Within r²SCAN+rVV10, Li2CdS2 (P-3m1, #164) is found to have a density of 3.70 g/cm³, an energy above competing phases of 31 meV/atom and a cohesive energy of 3.33 eV/atom.
La2Rh2In (P4/mbm, #127) was studied in r²SCAN, where its density equals 8.50 g/cm³, its energy above competing phases equals 37 meV/atom, its cohesive energy equals 5.01 eV/atom and its states at Fermi level equals 0.56 per eV per atom.
Within GGA-PBE, CeThSi4 (P6/mmm, #191) is found to have a density of 6.67 g/cm³, an energy above competing phases of -1 meV/atom, a cohesive energy of 5.45 eV/atom and a states at Fermi level of 0.81 per eV per atom.
Within r²SCAN+rVV10, Rh2IrPt4Cu2 (C2/m, #12) is found to have a density of 17.25 g/cm³, a cohesive energy of 5.81 eV/atom and a states at Fermi level of 1.165 per eV per atom.
ZrIrBi (F-43m) was studied in r²SCAN, where its density equals 12.23 g/cm³, its energy above competing phases equals -140 meV/atom and its cohesive energy equals 5.82 eV/atom.
Within r²SCAN, Cu2S (P4_32_12, #96) is found to have a density of 6.05 g/cm³, an energy above competing phases of 25 meV/atom and a cohesive energy of 3.78 eV/atom. In experiments on it, the density is 5.93 g/cm³ (tetragonal, quenched high-pressure form, specific gravity). In experiments on Cu2S (phase not stated), the cohesive energy is 3.55 eV per atom (heats of formation).
LiMgB (F-43m, #216) was studied in GGA-PBEsol, where its density equals 1.59 g/cm³ and its states at Fermi level equals 0.61 per eV per atom.
Within r²SCAN+rVV10, Sr3In2P4 (Pnnm, #58) is found to have a density of 4.27 g/cm³, an energy above competing phases of -12 meV/atom and a cohesive energy of 3.84 eV/atom. In experiments on it, the density is 4.28 g/cm³ (orthorhombic, X-ray density).
Within r²SCAN, LaGaO3 (I4/mcm, #140) is found to have a density of 7.26 g/cm³, an energy above competing phases of 6 meV/atom and a cohesive energy of 6.02 eV/atom. Experimentally, LaGaO3 (perovskite, Pnma) has a density of 7.208 g/cm³ (from unit-cell volume).
Within r²SCAN, TaCuB4 (P6/mmm) is found to have a density of 8.79 g/cm³, an energy above competing phases of 221 meV/atom, a cohesive energy of 6.25 eV/atom and a states at Fermi level of 0.24 per eV per atom.
NaCrSe2 (R-3m, #166) was studied in r²SCAN+rVV10, where its density equals 4.74 g/cm³, its energy above competing phases equals -100 meV/atom and its cohesive energy equals 3.67 eV/atom.
Within r²SCAN, ordered CuBr0.5Cl0.5 (R-3m, #166) is found to have a density of 5.66 g/cm³, an energy above competing phases of 204 meV/atom and a cohesive energy of 2.89 eV/atom.